Relaxed structures from a DFT study of the aqueous cleavage of the Hf-N bond of Hf(NH2)3-NHHf(NH2)3 (a cluster model of a nitrogen-rich nitride of Hf) by F⁻; 3 further explicit waters

They can include metastable forms and fragments. Learned potentials proposed many of the starting structures.

An intermediate (1 F, 19 H, 2 Hf, 7 N and 3 O atoms, charge -1, singlet), relaxed in B3LYP-D4 in a continuum of water:
32
pbc="F F F"
N 3.287 -2.024 -1.356
Hf 2.103 -0.394 -0.046
N 0.759 -2.332 0.192
N 0.64 -0.333 -2.05
N 0.488 0.959 0.651
Hf -1.721 0.351 1.309
N -2.068 2.836 0.884
N -2.055 0.248 -0.86
N -3.742 0.578 2.017
F -0.892 1.067 3.101
O -1.553 -1.525 1.594
O 2.996 -0.71 1.574
O 3.253 1 -1.037
H 4.259 -1.736 -1.499
H 3.322 -2.951 -0.923
H -3.022 3.042 0.578
H 0.459 -2.764 -0.685
H 0.877 0.434 -2.684
H 0.597 -1.175 -2.629
H -2.329 1.076 -1.393
H -1.447 3.227 0.171
H -1.913 3.388 1.731
H 1.235 -3.065 0.724
H 4.088 1.302 -0.654
H -4.286 1.441 2.064
H 0.825 1.511 1.445
H -0.331 -0.148 -1.699
H -4.329 -0.17 2.387
H -2.605 -0.526 -1.241
H 2.889 -2.158 -2.29
H 0.328 1.636 -0.1
H -0.113 -2.085 0.723

An intermediate (1 F, 19 H, 2 Hf, 7 N and 3 O atoms, charge -1, singlet), relaxed in B3LYP-D4 in a continuum of water:
32
pbc="F F F"
N 2.516 -1.248 0.746
Hf 0.427 -0.564 1.791
N 1.29 -0.913 3.716
N 1.85 1.514 2.063
N 0.16 0.288 -0.366
Hf -1.889 0.632 -1.326
N -0.628 -0.164 -3.384
N -1.438 2.511 -2.204
N -1.97 -1.735 -0.9
F -3.483 0.095 -2.519
O -2.798 1.216 0.229
O -1.16 0.626 2.358
O -0.345 -2.267 1.45
H 3.127 -0.475 0.471
H 3.064 -1.835 1.38
H -0.431 -1.168 -3.404
H 1.881 -0.282 4.258
H 1.591 1.977 2.938
H 1.727 2.214 1.327
H 0.69 -0.321 -0.996
H 0.274 0.305 -3.495
H -1.163 0.037 -4.232
H 1.229 -1.789 4.237
H -1.673 3.424 -1.814
H -1.403 -1.998 -0.067
H -2.932 -2.031 -0.715
H 2.856 1.337 2.123
H -1.646 -2.311 -1.681
H -0.932 2.672 -3.076
H 2.36 -1.803 -0.099
H 0.642 1.19 -0.439
H -1.791 0.865 1.631

An intermediate (1 F, 19 H, 2 Hf, 7 N and 3 O atoms, charge -1, singlet), relaxed in B3LYP-D4 in a continuum of water:
32
pbc="F F F"
N -0.816 -2.6 -0.899
Hf -1.081 -1.189 1.065
N -1.929 -2.839 2.129
N 0.999 -2.505 1.663
N 0.45 0.053 -0.187
Hf 0.487 2.34 -0.107
N -1.666 1.905 -1.084
N 2.584 2.54 0.16
N 1.246 2.032 -2.51
F 0.057 4.213 -0.852
O -0.074 2.548 1.69
O -0.598 0.029 2.661
O -2.658 -0.424 0.331
H -1.025 -2.094 -1.763
H 0.12 -2.997 -1.019
H -2.102 1.08 -0.618
H -1.438 -3.587 2.62
H 1.068 -3.42 1.209
H 0.998 -2.689 2.67
H 0.349 -0.218 -1.17
H -1.645 1.708 -2.087
H -2.301 2.698 -0.964
H -0.399 0.963 2.391
H 3.062 2.69 1.049
H 0.506 1.75 -3.158
H 1.63 2.905 -2.88
H 1.878 -2.021 1.465
H 1.986 1.332 -2.601
H 3.3 2.482 -0.565
H -1.463 -3.392 -0.864
H 1.402 -0.24 0.05
H -2.926 -3.054 2.176
